Computed values

| Formula | Symmetry | Case | Theory | Shear modulus [GPa] | Young's modulus [GPa] | expt. |
|---|---|---|---|---|---|---|
| Pt2ZnAl | I4/mmm | - | r²SCAN | 79 | 211 | - |
| hexagonal Cu1 Sc1 Sn1 | P6<sub>3</sub>mc | - | r²SCAN | 62 | 152 | - |
| trigonal B2 F1 O3 Rb1 | P-3 | - | r²SCAN | 29 | 74 | - |
| hexagonal Li1 Lu1 Si1 | P-62m | NM calculation | r²SCAN | 57 | 134 | - |
| LaRhZn2 | Cmcm | - | r²SCAN | 20 | 56 | - |
| trigonal Al1 Ge3 K1 O8 | P-3m1 | - | r²SCAN+rVV10 | 37.1 | 94.3 | - |
| cubic Al3 Pt8 Sc5 | Pm-3m | - | PBE | 15.2 | 44 | - |
| Nb3Co4Si4 | Immm | - | PBE | 120 | 304 | - |
| cubic Be1 Cl4 Li2 | Fd-3m | - | r²SCAN | 23.6 | 59 | - |
| tetragonal Ca1 Cd1 Pt2 | I4/mmm | - | r²SCAN | 45 | 118 | - |
| LiBeAs | P4/nmm | - | r²SCAN | 38 | 92 | - |
| orthorhombic B2 F2 Hg1 O3 | Cmc2<sub>1</sub> | - | r²SCAN+rVV10 | 33 | 70 | - |
| hcp Ni | P63/mmc | - | r²SCAN | 91 | 240 | Ni (Fm-3m): Young's modulus = 207 GPa; Ni (fcc, Fm-3m): shear modulus = 76 GPa |
| CaZnIn | P63/mmc | - | r²SCAN | 36.2 | 86 | - |
| tetragonal Li1 Pd1 Sn4 | I4/mcm | - | r²SCAN | 24 | 64 | - |
| full-Heusler Ni<sub>2</sub>ZrIn | - | - | PBE | 53 | 141 | - |
| hexagonal B2 Fe3 Lu1 | P6/mmm | - | r²SCAN | 95 | 244 | - |
| CsHg2Br5 | P21/m | - | r²SCAN+rVV10 | 6 | 17 | - |
| orthorhombic B1 Co1 Nb1 | Pnma | - | r²SCAN | 159.5 | 401 | - |
| hexagonal Co1 Gd6 Te2 | P-62m | - | r²SCAN | 24.5 | 64 | - |
| Mg2BN2Br | C2/m | - | r²SCAN | 18 | 48 | - |
| cubic Ce1 Ir2 | Fd-3m | NM calculation | PBE | 72 | 193 | - |
| LaTaO4 | Cmc21 | - | r²SCAN | 72 | 184 | - |
| orthorhombic Ba1 Ge2 Ru2 | Fddd | - | r²SCAN | 39 | 104 | - |
| NaPt6Zn5 | I4/mmm | - | r²SCAN | 59 | 158 | - |
| hexagonal Au2 Bi3 Pd1 | P6<sub>3</sub>/mcm | - | r²SCAN | 18 | 50 | - |
| cubic Hf1 Mo1 | Pm-3m | - | PBE | 34 | 96 | - |
| orthorhombic Pt4 Sn1 | Cmmm | - | PBE | 49.5 | 138 | - |
| MgAu2O6 | P-31m | - | r²SCAN+rVV10 | 38 | 95 | - |
| tetragonal Ga5 Pd1 U1 | P4/mmm | - | r²SCAN | 59.5 | 149 | - |
| Sr2Ru3RhSi4 | C222 | - | r²SCAN | 68 | 161 | - |
| orthorhombic B1 V1 W1 | Pnma | - | r²SCAN | 201.2 | 495 | - |